Calculated properties

bare Co(0001), surface Co atom (bonded to 9 Co, and to O of the adsorbate; 0.1 Å above the adsorbate-free surface's top heavy atom) beside the adsorbed product of the step OMe* → H2C=O* + H* (earlier: OMe is adsorbed alone), coverage 1.19 per nm² by RPBE ΔSCF on r²SCAN+rVV10 geometries (remark: the product may have lower forms; about the mean of a spin-split line) => Co 2p3/2 chemical shift referenced to the substrate's own Co 2p3/2 line -0.11 eV